Simulation summary

Within SCAN+rVV10, the (10-10) surface of La3Rh2In3 [P-62m] (19.8 Å film) is found to have a density of electronic states g(E) within roughly 0.2 eV on either side of the Fermi level of 0.634 states/eV per atom.

CdInLiSe3 [Cm] was studied in r²SCAN, where its ΔEf equals -0.9 eV atom⁻¹.

Within HSEsol, TiO2 [Pnma] is found to have a computed minimum direct energy gap of 4.868 eV. Experiment gives TiO2 (anatase, I41/amd) a smallest direct gap of 3.5 eV.

the BMoTa(001) surface [Cmcm] (slab thickness = 6.3 Å) was studied in r²SCAN, where its density of electronic states g(E) within roughly 0.2 eV on either side of the Fermi level equals 0.498 states/eV per atom.